With HSE06, we obtain for GeMoSe3Te (space group Pm) (on the lattice of SnMoSe3Te) a near-Fermi-level density of states (DOS, window half-width ≈ 0.2 eV) of 0.286 states/eV per atom. Calculations on HfTiP (space group P-62m) (+1% uniaxial strain along [11-20]) with WC yield a near-Fermi-level density of states (DOS, window half-width ≈ 0.2 eV) of 0.925 states/eV per atom.